| Compound | Symmetry | System | Functional | Result |
|---|---|---|---|---|
| Au5Mn | Pmmn | - | DFT-r2SCAN | atomic volume 17 Å³/atom |
| GaS4Sb | P2/m | - | vdW-DF3-opt2 | atomic volume 21 Å³/atom |
| LuTa3O9 | P21/m | (10-2) surface | DFT-r2SCAN | VBM depth below vacuum 7.2 eV |
| Bi3OS3 | P63/m | - | r2SCAN+rVV10 | ρ_calc 6.86 g cm⁻³; energy relative to competing phases 139 meV per atom; E_coh per atom 3.32 eV atom⁻¹; N(EF) 0.22 per eV per atom |
| Al5Si | P4/mmm | - | DFT-r2SCAN | bulk modulus B 93 GPa |
| B2Ti2Zn | Cmmm | - | r2SCAN with the coupling to phonons | electronic specific heat coefficient γ calculated with r2SCAN 4.12 mJ/(mol K²) |
| Sr3Al2O6 | Cm | - | HSE06 with independent particles | Abbe value based on the HSE06 electronic structure 47.9; ion-clamped IPA dielectric constant computed on HSE06 bands 2.66; absorption coefficient α at λ = 193 nm from the HSE06 band structure 9.30 per μm |
| scheelite GeHfO4 | - | - | Boltzmann equation in the hybrid HSE06 | relative weight of the Wigner coherence term in κ_lat at 300 K (BTE with the HSE06 hybrid functional) 3.01 %; κL,max/κL,min at 300 K (HSE06, BTE) 1.43; LTC in the most thermally resistive direction at 300 K from the phonon Boltzmann equation at the HSE06 level 9.59 W/m·K; avg. phonon linewidth/frequency (300 K, BTE, HSE06) 1.09 %; Tr(κph)/3 at 300 K at the HSE06 level 12.36 W/m·K |
| alpha-BLi3O3 | - | - | the Bethe-Salpeter equation (on r2SCAN's bands, from G0W0's gap) | theoretical energy of the lowest optically active exciton (with Eg from G0W0) 8.37 eV |
| scheelite-type NaNdO8W2 | I-4 | - | at 0 K, r2SCAN | max. clamped EO coefficient rij 2.19 pm/V; maximum ratio of clamped n³r to the dielectric constant in the field direction 1.50 pm/V; maximum clamped electro-optic figure of merit n³r 15.4 pm/V |
| MgP4Si2Zn | I-4 | - | r2SCAN+rVV10 | formation energy -0.4 eV atom⁻¹ |
| AgZn2GaS4 | I-42m | - | DFT-HSE06 | maximum phonon frequency ω_max at Γ (HSE06, no NAC) 361 cm⁻¹; HSE06 Raman efficiency of the most intense line between 150 and 450 cm⁻¹ 224.8 10⁻⁹ per cm and steradian; HSE06 Raman efficiency summed over all non-longitudinal modes between 150 and 450 cm⁻¹ 625.2 10⁻⁹ per cm and steradian; integrated intensity of the strongest Raman peak between 150 and 450 cm⁻¹ relative to the whole spectrum (HSE06) 31 % |